amorphous In-Ga-Zn oxide (In:Ga:Zn = 2:1:3), O atom (bonded to 2 In, 1 Ga and 1 Zn; to 2 In, 1 Ga and 2 Zn without the defect; 2.77 Å from the defect) at an O vacancy holding one H (charge -1; as H on metal; the missing O was bonded to 1 In and 2 Zn; nearest metals Zn at 1.2 Å, In at 1.8 Å, Zn at 2.0 Å, Zn at 3.2 Å and Zn at 3.3 Å) by DFT (r2SCAN) (remark: not checked against measurements; a learned potential made the glass; it may ionize in a larger cell; metals trap two of the electrons, and in HSE06 such forms are almost never as stable as charge +1; without the cell's charged background, about 0.2 eV higher per unit of positive charge; with the core hole its sign may differ) -> initial-state O 1s binding-energy shift (relative to its element's mean in the defect-free film) -0.04 eV, initial-state O 1s binding-energy shift (relative to the same atom without the defect) -0.17 eV
amorphous Ga-Zn oxide (Ga:Zn = 2:1), O atom (bonded to 2 Ga and 1 Zn; 3.13 Å from the defect) at interstitial H (charge +1; as a hydroxyl; nearest metals Ga at 2.3 Å, Zn at 2.6 Å, Zn at 2.6 Å, Ga at 3.1 Å and Zn at 3.1 Å) by DFT (r2SCAN) (remark: not checked against measurements; a learned potential made the glass; without the cell's charged background, about 0.2 eV higher per unit of positive charge; with the core hole its sign may differ) -> initial-state O 1s binding-energy shift (relative to its element's mean in the defect-free film) -0.25 eV, initial-state O 1s binding-energy shift (relative to the same atom without the defect) 0.09 eV
amorphous mixed oxide of indium, gallium and zinc in the atomic proportions 1:2:1, O atom (bonded to 1 In and 2 Ga; 3.67 Å from the defect) at interstitial H (charge +1; as a hydroxyl; nearest metals In at 2.6 Å, Zn at 2.7 Å, In at 2.8 Å, Zn at 2.9 Å and In at 3.0 Å) by DFT (r2SCAN) (remark: not checked against measurements; a learned potential made the glass; without the cell's charged background, about 0.2 eV higher per unit of positive charge; with the core hole its sign may differ) -> initial-state O 1s binding-energy shift (relative to its element's mean in the defect-free film) -0.12 eV, initial-state O 1s binding-energy shift (relative to the same atom without the defect) 0.13 eV
In-Zn-O in the amorphous phase (In:Zn at. ratio 1:5), O atom (bonded to 1 In and 3 Zn; 3.28 Å from the defect) at an O vacancy holding one H (charge -1; as H on metal; the missing O was bonded to 1 In and 3 Zn; nearest metals Zn at 1.7 Å, Zn at 1.9 Å, In at 2.1 Å, Zn at 2.6 Å and Zn at 2.9 Å) by DFT (r2SCAN) (remark: not checked against measurements; a learned potential made the glass; it may ionize in a larger cell; metals trap two of the electrons, and in HSE06 such forms are almost never as stable as charge +1; without the cell's charged background, about 0.2 eV higher per unit of positive charge; with the core hole its sign may differ) -> initial-state O 1s binding-energy shift (relative to its element's mean in the defect-free film) -0.13 eV, initial-state O 1s binding-energy shift (relative to the same atom without the defect) -0.12 eV
amorphous In-Ga-Zn oxide (In:Ga:Zn = 1:3:6), O atom (bonded to 1 Ga and 3 Zn; 3.33 Å from the defect) at interstitial H (charge +1; as a hydroxyl; nearest metals Zn at 2.2 Å, Zn at 2.4 Å, Ga at 2.4 Å, In at 2.7 Å and Zn at 2.8 Å) by DFT (r2SCAN) (remark: not checked against measurements; a learned potential made the glass; without the cell's charged background, about 0.2 eV higher per unit of positive charge; with the core hole its sign may differ) -> initial-state O 1s binding-energy shift (relative to its element's mean in the defect-free film) 0.29 eV, initial-state O 1s binding-energy shift (relative to the same atom without the defect) 0.01 eV
Ga2O3 with an amorphous structure, O atom (bonded to 3 Ga; 3.11 Å from the defect) at an O vacancy holding one H (charge +1; as H on metal; the missing O was bonded to 3 Ga; nearest metals Ga at 1.9 Å, Ga at 2.2 Å, Ga at 2.6 Å, Ga at 2.7 Å and Ga at 2.9 Å) by DFT (r2SCAN) (remark: not checked against measurements; a learned potential made the glass; without the cell's charged background, about 0.2 eV higher per unit of positive charge; with the core hole its sign may differ) -> initial-state O 1s binding-energy shift (relative to its element's mean in the defect-free film) 0.36 eV, initial-state O 1s binding-energy shift (relative to the same atom without the defect) 0.07 eV
amorphous mixed oxide of indium, gallium and zinc in the atomic proportions 1:1:4, O atom (bonded to 1 In, 1 Ga and 2 Zn; 3.11 Å from the defect) at interstitial H (charge -1; as H on metal; nearest metals Zn at 1.6 Å, Zn at 1.7 Å, In at 2.9 Å, In at 2.9 Å and Zn at 3.0 Å) by DFT (r2SCAN) (remark: not checked against measurements; a learned potential made the glass; usually not the lowest form at this charge; without the cell's charged background, about 0.2 eV higher per unit of positive charge; with the core hole its sign may differ) -> initial-state O 1s binding-energy shift (relative to its element's mean in the defect-free film) 0.18 eV, initial-state O 1s binding-energy shift (relative to the same atom without the defect) -0.11 eV
amorphous InGaZnO4 of low density (5.53 g/cm³), O atom (bonded to 2 In and 1 Ga; to 3 In and 1 Ga without the defect; 2.91 Å from the defect) at an O vacancy with one H 2.6 Å away (charge -1; as H on metal; the missing O was bonded to 2 In and 1 Zn; the metals nearest to the vacant site are In at 1.5 Å, In at 1.9 Å, Zn at 3.3 Å, Zn at 3.4 Å and Zn at 3.5 Å) by DFT (r2SCAN) (remark: not checked against measurements; a learned potential made the glass; the structure isn't a minimum in HSE06; metals trap two of the electrons, and in HSE06 such forms are almost never as stable as charge +1; without the cell's charged background, about 0.2 eV higher per unit of positive charge; with the core hole its sign may differ) -> initial-state O 1s binding-energy shift (relative to its element's mean in the defect-free film) -0.22 eV, initial-state O 1s binding-energy shift (relative to the same atom without the defect) -0.45 eV
amorphous In2O3, O atom (bonded to 4 In; 3.82 Å from the defect) at interstitial H (charge +1; as a hydroxyl; nearest metals In at 2.4 Å, In at 2.6 Å, In at 2.7 Å, In at 2.9 Å and In at 3.0 Å) by DFT (r2SCAN) (remark: not checked against measurements; a learned potential made the glass; without the cell's charged background, about 0.2 eV higher per unit of positive charge; with the core hole its sign may differ) -> initial-state O 1s binding-energy shift (relative to its element's mean in the defect-free film) 0.75 eV, initial-state O 1s binding-energy shift (relative to the same atom without the defect) 0.02 eV
In-Zn-O in the amorphous phase (In:Zn at. ratio 5:1), O atom (bonded to 4 In; 3.28 Å from the defect) at interstitial H (charge -1; as H on metal; nearest metals In at 1.7 Å, In at 2.5 Å, In at 3.1 Å, In at 3.3 Å and In at 3.4 Å) by DFT (r2SCAN) (remark: not checked against measurements; a learned potential made the glass; usually not the lowest form at this charge; includes a lasting rearrangement of the glass; without the cell's charged background, about 0.2 eV higher per unit of positive charge; with the core hole its sign may differ) -> initial-state O 1s binding-energy shift (relative to its element's mean in the defect-free film) 0.11 eV, initial-state O 1s binding-energy shift (relative to the same atom without the defect) -0.12 eV
amorphous mixed oxide of indium, gallium and zinc in the atomic proportions 3:2:1, O atom (bonded to 2 In, 1 Ga and 1 Zn; 2.90 Å from the defect) at interstitial H (charge +1; as a hydroxyl; nearest metals In at 2.5 Å, Zn at 2.5 Å, Zn at 2.8 Å, In at 2.9 Å and In at 3.0 Å) by DFT (r2SCAN) (remark: not checked against measurements; a learned potential made the glass; without the cell's charged background, about 0.2 eV higher per unit of positive charge; with the core hole its sign may differ) -> initial-state O 1s binding-energy shift (relative to its element's mean in the defect-free film) 0.22 eV, initial-state O 1s binding-energy shift (relative to the same atom without the defect) 0.26 eV
amorphous In-Zn oxide (In:Zn = 2:1), O atom (bonded to 2 In and 1 Zn; 2.98 Å from the defect) at an O vacancy holding one H (charge -1; as H on metal; the missing O was bonded to 3 In; nearest metals In at 1.7 Å, In at 2.3 Å, In at 2.5 Å, In at 3.0 Å and In at 3.0 Å) by DFT (r2SCAN) (remark: not checked against measurements; a learned potential made the glass; the structure isn't a minimum in HSE06; it may ionize in a larger cell; metals trap two of the electrons, and in HSE06 such forms are almost never as stable as charge +1; without the cell's charged background, about 0.2 eV higher per unit of positive charge; with the core hole its sign may differ) -> initial-state O 1s binding-energy shift (relative to its element's mean in the defect-free film) -0.02 eV, initial-state O 1s binding-energy shift (relative to the same atom without the defect) -0.14 eV
amorphous mixed oxide of indium, gallium and zinc in the atomic proportions 3:1:2, O atom (bonded to 3 In and 1 Zn; 3.45 Å from the defect) at an O vacancy holding one H (charge -1; as H on metal; the missing O was bonded to 1 In and 2 Zn; nearest metals Zn at 1.8 Å, Zn at 2.0 Å, In at 2.1 Å, In at 3.3 Å and Ga at 3.4 Å) by DFT (r2SCAN) (remark: not checked against measurements; a learned potential made the glass; it may ionize in a larger cell; metals trap two of the electrons, and in HSE06 such forms are almost never as stable as charge +1; without the cell's charged background, about 0.2 eV higher per unit of positive charge; with the core hole its sign may differ) -> initial-state O 1s binding-energy shift (relative to its element's mean in the defect-free film) -0.36 eV, initial-state O 1s binding-energy shift (relative to the same atom without the defect) -0.20 eV
amorphous mixed oxide of indium, gallium and zinc in the atomic proportions 4:1:1, O atom (bonded to 2 In and 2 Ga; 2.70 Å from the defect) at an O vacancy holding two H (charge 0; as two H on metals; the missing O was bonded to 4 In; nearest metals In at 2.1 Å, In at 2.2 Å, In at 2.3 Å, In at 2.4 Å and Ga at 3.2 Å) by DFT (r2SCAN) (remark: not checked against measurements; a learned potential made the glass; with the core hole its sign may differ) -> initial-state O 1s binding-energy shift (relative to its element's mean in the defect-free film) 0.36 eV, initial-state O 1s binding-energy shift (relative to the same atom without the defect) -0.21 eV
In-Zn-O in the amorphous phase (In:Zn at. ratio 1:3), O atom (of a hydroxyl; neighbours Zn at 1.94 Å (which has 4 O), In at 2.07 Å (6 O); H at 1.001 Å; 1.0 Å from the defect) at interstitial H (charge +1; as a hydroxyl; nearest metals Zn at 2.4 Å, Zn at 2.5 Å, In at 2.6 Å, In at 2.9 Å and Zn at 2.9 Å) by DFT (r2SCAN) (remark: not checked against measurements; a learned potential made the glass; includes a lasting rearrangement of the glass; without the cell's charged background, about 0.2 eV higher per unit of positive charge; with the core hole its sign may differ) -> initial-state O 1s binding-energy shift (relative to its element's mean in the defect-free film) 0.10 eV, initial-state O 1s binding-energy shift (relative to the same atom without the defect) 0.43 eV
In-Zn-O in the amorphous phase (In:Zn at. ratio 1:2), O atom (bonded to 1 In and 3 Zn; 3.50 Å from the defect) at an O vacancy holding two H (charge +2; as one H on metal and a hydroxyl; the missing O was bonded to 1 In and 3 Zn; nearest metals Zn at 1.9 Å, Zn at 2.0 Å, In at 2.2 Å, Zn at 2.2 Å and Zn at 2.8 Å) by DFT (r2SCAN) (remark: not checked against measurements; a learned potential made the glass; without the cell's charged background, about 0.2 eV higher per unit of positive charge; with the core hole its sign may differ) -> initial-state O 1s binding-energy shift (relative to its element's mean in the defect-free film) -0.22 eV, initial-state O 1s binding-energy shift (relative to the same atom without the defect) -0.04 eV
Ga-Zn-O in the amorphous phase (Ga:Zn at. ratio 1:1), O atom (bonded to 2 Ga and 1 Zn; 3.08 Å from the defect) at an O vacancy holding one H (charge -1; as H on metal; the missing O was bonded to 1 Ga and 2 Zn; nearest metals Ga at 1.7 Å, Zn at 2.0 Å, Zn at 2.3 Å, Zn at 2.8 Å and Ga at 3.6 Å) by DFT (r2SCAN) (remark: not checked against measurements; a learned potential made the glass; it may ionize in a larger cell; metals trap two of the electrons; without the cell's charged background, about 0.2 eV higher per unit of positive charge; with the core hole its sign may differ) -> initial-state O 1s binding-energy shift (relative to its element's mean in the defect-free film) -0.59 eV, initial-state O 1s binding-energy shift (relative to the same atom without the defect) -0.02 eV
amorphous In-Ga-Zn oxide (In:Ga:Zn = 1:4:1), O atom (bonded to 1 In, 1 Ga and 1 Zn; 3.48 Å from the defect) at an O vacancy holding one H (charge -1; as H on metal; the missing O was bonded to 3 Ga; nearest metals Ga at 1.6 Å, Ga at 1.7 Å, Ga at 2.1 Å, Ga at 3.4 Å and Ga at 3.5 Å) by DFT (r2SCAN) (remark: not checked against measurements; a learned potential made the glass; metals trap two of the electrons, and in HSE06 such forms are almost never as stable as charge +1; without the cell's charged background, about 0.2 eV higher per unit of positive charge; with the core hole its sign may differ) -> initial-state O 1s binding-energy shift (relative to its element's mean in the defect-free film) -0.27 eV, initial-state O 1s binding-energy shift (relative to the same atom without the defect) 0.00 eV
amorphous In-Ga-Zn oxide (In:Ga:Zn = 2:3:1), O atom (bonded to 2 In and 1 Ga; 2.92 Å from the defect) at an O vacancy (charge 0; the missing O was bonded to 1 In and 2 Ga; nearest metals In at 1.6 Å, Ga at 1.8 Å, Ga at 2.1 Å, In at 2.9 Å and In at 3.6 Å) by DFT (r2SCAN) (remark: not checked against measurements; a learned potential made the glass; with the core hole its sign may differ) -> initial-state O 1s binding-energy shift (relative to its element's mean in the defect-free film) -0.67 eV, initial-state O 1s binding-energy shift (relative to the same atom without the defect) 0.15 eV
Ga-Zn-O in the amorphous phase (Ga:Zn at. ratio 5:1), O atom (bonded to 2 Ga and 1 Zn; 3.42 Å from the defect) at an O vacancy (charge 0; the missing O was bonded to 2 Ga and 1 Zn; nearest metals Ga at 1.3 Å, Zn at 1.8 Å, Ga at 2.4 Å, Ga at 2.9 Å and Zn at 3.5 Å) by DFT (r2SCAN) (remark: not checked against measurements; a learned potential made the glass; with the core hole its sign may differ) -> initial-state O 1s binding-energy shift (relative to its element's mean in the defect-free film) -0.41 eV, initial-state O 1s binding-energy shift (relative to the same atom without the defect) -0.17 eV
amorphous mixed oxide of indium, gallium and zinc in the atomic proportions 1:3:2, O atom (bonded to 1 In, 1 Ga and 2 Zn; 3.33 Å from the defect) at an O vacancy (charge 0; the missing O was bonded to 2 Ga and 1 Zn; nearest metals Ga at 1.5 Å, Ga at 1.5 Å, Zn at 2.0 Å, Ga at 2.9 Å and Zn at 3.5 Å) by DFT (r2SCAN) (remark: not checked against measurements; a learned potential made the glass; with the core hole its sign may differ) -> initial-state O 1s binding-energy shift (relative to its element's mean in the defect-free film) 0.23 eV, initial-state O 1s binding-energy shift (relative to the same atom without the defect) 0.09 eV
amorphous In-Ga-Zn oxide (In:Ga:Zn = 10:1:1), O atom (bonded to 3 In; 2.84 Å from the defect) at an O vacancy (charge +2; the missing O was bonded to 4 In; nearest metals In at 2.1 Å, In at 2.2 Å, In at 2.5 Å, In at 2.6 Å and Zn at 3.4 Å) by DFT (r2SCAN) (remark: not checked against measurements; a learned potential made the glass; without the cell's charged background, about 0.2 eV higher per unit of positive charge; with the core hole its sign may differ) -> initial-state O 1s binding-energy shift (relative to its element's mean in the defect-free film) 0.18 eV, initial-state O 1s binding-energy shift (relative to the same atom without the defect) 0.09 eV
amorphous mixed oxide of indium, gallium and zinc in the atomic proportions 3:1:1, O atom (bonded to 3 In and 1 Ga; 3.09 Å from the defect) at an O vacancy (charge +2; the missing O was bonded to 1 In, 1 Ga and 1 Zn; nearest metals In at 2.1 Å, Ga at 2.1 Å, Zn at 2.4 Å, In at 3.2 Å and Ga at 3.3 Å) by DFT (r2SCAN) (remark: not checked against measurements; a learned potential made the glass; without the cell's charged background, about 0.2 eV higher per unit of positive charge; with the core hole its sign may differ) -> initial-state O 1s binding-energy shift (relative to its element's mean in the defect-free film) 0.51 eV, initial-state O 1s binding-energy shift (relative to the same atom without the defect) -0.01 eV
amorphous mixed oxide of indium, gallium and zinc in the atomic proportions 1:1:2, O atom (bonded to 2 Ga and 1 Zn; 3.11 Å from the defect) at an O vacancy with one H 3.7 Å away (charge -1; as H on metal; the missing O was bonded to 2 Ga and 1 Zn; the metals nearest to the vacant site are Zn at 1.4 Å, In at 1.9 Å, Zn at 2.3 Å, Ga at 3.0 Å and Zn at 3.3 Å) by DFT (r2SCAN) (remark: not checked against measurements; a learned potential made the glass; metals trap two of the electrons, and in HSE06 such forms are almost never as stable as charge +1; without the cell's charged background, about 0.2 eV higher per unit of positive charge; with the core hole its sign may differ) -> initial-state O 1s binding-energy shift (relative to its element's mean in the defect-free film) 0.23 eV, initial-state O 1s binding-energy shift (relative to the same atom without the defect) -0.04 eV